Calculated properties

Within DFT (r2SCAN), PtAu in P4/mmm is found to have an enthalpy of mixing ΔH_mix with respect to pure Fm-3m platinum and Fm-3m gold of 75.63 meV per atom.